{"formula": "Ge2 Li1 Pr1", "sg": "Pnma, No. 62", "case": "(001) facet, Ge-terminated, with Li beneath", "xc": "DFT-r2SCAN", "surface energy γ [J m-2]": 1.06}
{"formula": "Ag0.5Cu0.5InSe2", "sg": "I-42d", "case": "random alloy", "xc": "r2SCAN+rVV10", "E_form [eV atom⁻¹]": -0.51}
{"formula": "Heusler Rh2MnSn", "sg": "Fm-3m", "case": "neutral Rh vacancy, Rh-rich", "xc": "DFT-r2SCAN", "formation enthalpy [eV]": 0.93}
{"formula": "F2 H1 Na1", "sg": "Pnnm, No. 58", "case": "(101) facet, F-terminated, with NaH beneath, from the bulk band edges", "xc": "DFT-HSE06", "E_vac − E_VBM [eV]": 9.97}